| Compound | Space group | Case | Method | Remark | Result |
|---|---|---|---|---|---|
| ferroelectric orthorhombic hafnia | - | (Ti_Hf + O_i) complex, charge -1, spin 1/2, about C1 symmetry, nucleus: O with 1 O at 2.02 Å and 3 Hf at 2.06 to 2.35 Å, part of the defect and with the most spin | HSE | this charge is never the stable one; the electron may be partly the host's own | ¹⁷O Fermi contact term -62.8 MHz; electron–nuclear dipolar coupling constant T for ¹⁷O (A∥ = A_iso + 2T) -89.4 MHz; nuclear quadrupole coupling constant of ¹⁷O -7.86 MHz; ηQ 0.19; spin-up minus spin-down electron count in the atom's Voronoi cell 0.543 electrons; s-orbital spin population in the atom's PAW sphere 0.011 electrons |
| zinc oxide (ZnO) | - | Pt_Zn center, charge -1, spin 1/2, about Cs symmetry, nucleus: O with 4 Zn at 1.96 to 1.99 Å, 3.09 Å from the atom with the most spin | r2SCAN on HSE06 geometries | in a test radical the isotropic part was over 25% off the all-electron value | ¹⁷O Fermi contact term -47.3 MHz; electron–nuclear dipolar coupling constant T for ¹⁷O (A∥ = A_iso + 2T) -7.06 MHz |
| m-zirconium dioxide | - | (Ge_Zr + Y_Zr) complex, charge 0, spin 1/2, about C1 symmetry, nucleus: O with 3 Zr at 2.12 to 2.18 Å and 1 O at 2.20 Å, with the most spin | r2SCAN on HSE06 geometries | a lower, rearranged state exists; in a test radical the isotropic part was over 25% off the all-electron value | ¹⁷O Fermi contact term -87.5 MHz; electron–nuclear dipolar coupling constant T for ¹⁷O (A∥ = A_iso + 2T) -81.3 MHz |
| sapphire (aluminum oxide) | - | Os_Al center, charge 0, spin 1/2, about C3 symmetry, nucleus: O with 3 Al at 1.82 to 1.96 Å and 1 Os at 2.02 Å, 2.02 Å from the atom with the most spin, mean of 3 alike | HSE | - | ¹⁷O Fermi contact term -2.56 MHz; electron–nuclear dipolar coupling constant T for ¹⁷O (A∥ = A_iso + 2T) -5.25 MHz; nuclear quadrupole coupling constant of ¹⁷O -3.19 MHz; ηQ 0.80; spin-up minus spin-down electron count in the atom's Voronoi cell 0.034 electrons; spin-up minus spin-down p occupation in the atom's PAW sphere 0.015 electrons |
| beta-gallium(III) oxide | C2/m, monoclinic | Ca_Ga center, charge +1, spin 1, on the Ga site with 6 O at a mean 2.00 Å, about C1 symmetry, nucleus: O with 3 Ga at 1.91 to 2.06 Å, 4.92 Å from the atom with the most spin | r2SCAN on HSE06 geometries | in a test radical the isotropic part was over 25% off the all-electron value | ¹⁷O Fermi contact term -40.9 MHz; electron–nuclear dipolar coupling constant T for ¹⁷O (A∥ = A_iso + 2T) -30.1 MHz |
| 4H-silicon carbide | P6_3mc, hexagonal | (Sc_Si + O_i) complex, 4H polytype, charge 0, spin 1/2, on the quasi-cubic site of Si, about Cs symmetry, nucleus: O with 1 C at 1.36 Å, 1 Si at 1.66 Å and 1 Sc at 2.03 Å, part of the defect, 1.36 Å from the atom with the most spin | HSE | - | ¹⁷O Fermi contact term -11.8 MHz; electron–nuclear dipolar coupling constant T for ¹⁷O (A∥ = A_iso + 2T) -13.2 MHz; nuclear quadrupole coupling constant of ¹⁷O 8.82 MHz; ηQ 0.82; spin-up minus spin-down electron count in the atom's Voronoi cell 0.078 electrons; s-orbital spin population in the atom's PAW sphere 0.001 electrons |
| rutile TiO2 | P42/mnm | Al on Ti's site next to F on O's site, charge -1, spin 1/2, about C1 symmetry, nucleus: O with 3 Ti at 1.88 to 2.03 Å, 2.03 Å from the atom with the most spin, mean of 2 alike | r2SCAN on HSE06 geometries | in a test radical the isotropic part was over 25% off the all-electron value | ¹⁷O Fermi contact term 3.63 MHz; electron–nuclear dipolar coupling constant T for ¹⁷O (A∥ = A_iso + 2T) -1.88 MHz |
| zircon-type hafnium silicate | - | (Si_Hf + Si_Hf) complex, charge -1, spin 1/2, about C1 symmetry, nucleus: O with 2 Si at 1.66 to 1.68 Å and 1 Hf at 2.51 Å, 2.9 Å from the atom with the most spin | r2SCAN on HSE06 geometries | this charge is never the stable one; in a test radical the isotropic part was over 25% off the all-electron value | ¹⁷O Fermi contact term -48.1 MHz; electron–nuclear dipolar coupling constant T for ¹⁷O (A∥ = A_iso + 2T) -5.51 MHz |
| C-type yttria | - | (Ca_Y + H_i) complex, charge -1, spin 1/2, on the Y site with 6 O at a mean 2.28 Å, about C1 symmetry, nucleus: O with 4 Y at 2.26 to 2.31 Å and 1 H at 2.50 Å, 2.5 Å from the atom with the most spin | DD-PBE0 on HSE06 geometries | this charge is never the stable one | ¹⁷O Fermi contact term -15.1 MHz; electron–nuclear dipolar coupling constant T for ¹⁷O (A∥ = A_iso + 2T) -8.62 MHz; nuclear quadrupole coupling constant of ¹⁷O -0.82 MHz; spin-up minus spin-down electron count in the atom's Voronoi cell 0.048 electrons |
| ordered Hf0.5Zr0.5O2 | Pc, monoclinic | (Al_Hf + Ta_Hf) complex, polar orthorhombic phase, Hf and Zr in alternate (001) planes, charge -1, spin 1/2, about C1 symmetry, nucleus: O with 1 Ta at 2.11 Å, 2 Zr at 2.13 to 2.27 Å and 1 Hf at 2.27 Å, 2.11 Å from the atom with the most spin | HSE | - | ¹⁷O Fermi contact term 1.48 MHz; electron–nuclear dipolar coupling constant T for ¹⁷O (A∥ = A_iso + 2T) -3.48 MHz; nuclear quadrupole coupling constant of ¹⁷O 0.90 MHz; ηQ 0.85; spin-up minus spin-down electron count in the atom's Voronoi cell 0.041 electrons; spin-up minus spin-down p occupation in the atom's PAW sphere 0.005 electrons |
| rutile SnO2 | P42/mnm | Cr on Sn's site, charge +2, spin 1, about C2v symmetry, nucleus: O with 1 Cr at 1.67 Å and 2 Sn at 2.24 Å, 1.67 Å from the atom with the most spin | DD-PBE0 on HSE06 geometries | - | ¹⁷O Fermi contact term 5.60 MHz; electron–nuclear dipolar coupling constant T for ¹⁷O (A∥ = A_iso + 2T) 2.47 MHz; nuclear quadrupole coupling constant of ¹⁷O -2.55 MHz; spin-up minus spin-down electron count in the atom's Voronoi cell -0.098 electrons |
| α-quartz silica | - | (Ga_Si + Cu_i) complex, charge -1, spin 1/2, about C1 symmetry, nucleus: O with 1 Si at 1.60 Å, 1 Ga at 1.85 Å and 1 Cu at 1.96 Å, 1.96 Å from the atom with the most spin | r2SCAN on HSE06 geometries | this charge is never the stable one; in a test radical the isotropic part was over 25% off the all-electron value | ¹⁷O Fermi contact term -50.9 MHz; electron–nuclear dipolar coupling constant T for ¹⁷O (A∥ = A_iso + 2T) -4.38 MHz |
| tetragonal STO | - | Mn_Ti center, charge -1, spin 2, about C1 symmetry, nucleus: O with 1 Ti at 1.93 Å, 1 Mn at 1.95 Å and 4 Sr at 2.62 to 2.87 Å, 1.95 Å from the atom with the most spin | r2SCAN on HSE06 geometries | some of the distortion may be the host's own; in a test radical the isotropic part was over 25% off the all-electron value | ¹⁷O Fermi contact term -4.52 MHz; electron–nuclear dipolar coupling constant T for ¹⁷O (A∥ = A_iso + 2T) 0.98 MHz |
| IGZO (InGaZnO4) | P2/m, monoclinic | W_In center, Ga and Zn ordered in rows, charge +2, spin 1/2, on the In site with 6 O at a mean 2.19 Å, about Ci symmetry, nucleus: O with 1 Ga at 2.03 Å, 1 W at 2.04 Å and 2 In at 2.29 to 2.30 Å, 2.04 Å from the atom with the most spin, mean of 2 alike | r2SCAN on HSE06 geometries | sensitive to the k-mesh; in a test radical the isotropic part was over 25% off the all-electron value | ¹⁷O Fermi contact term -7.63 MHz; electron–nuclear dipolar coupling constant T for ¹⁷O (A∥ = A_iso + 2T) -3.46 MHz |
| rutile germania | P4_2/mnm, tetragonal | vanadium replacing Ge, charge -1, spin 1, about D2h symmetry, nucleus: O with 2 Ge at 1.84 to 1.85 Å and 1 V at 1.97 Å, 1.97 Å from the atom with the most spin, mean of 4 alike | PBEsol on HSE06 geometries | - | ¹⁷O Fermi contact term 3.89 MHz; electron–nuclear dipolar coupling constant T for ¹⁷O (A∥ = A_iso + 2T) -1.08 MHz; spin-up minus spin-down electron count in the atom's Voronoi cell 0.030 electrons |
| MgO | Fm-3m | Na on Mg's site next to a vacancy of O, charge 0, spin 1/2, about C4v symmetry, nucleus: O with 5 Mg at 2.02 to 2.11 Å and 1 Na at 2.21 Å, 4.8 Å from the atom with the most spin, mean of 4 alike | r2SCAN on HSE06 geometries | in a test radical the isotropic part was over 25% off the all-electron value | ¹⁷O Fermi contact term -8.91 MHz; electron–nuclear dipolar coupling constant T for ¹⁷O (A∥ = A_iso + 2T) -2.16 MHz |